Calculated properties

According to PBEsol, Au8Ag3In2 (Cmmm) has a calculated band gap of 0.00 eV.